First-principles data

Formula, Symmetry, Case, Functional, Remark, "Binding energy of interstitial H to the vacancy (positive if they attract, without zero-point energy) [eV]", "Binding energy of interstitial H to the vacancy (positive if they attract, with zero-point energy from r2SCAN) [eV]"
Nb4N3, I4/mmm, "H trapped at a vacancy of Nb, the lowest of the inequivalent Nb sites, H next to 5 Nb", r2SCAN+rVV10 on rescaled r2SCAN geometries, not checked against measurements, 0.21, 0.22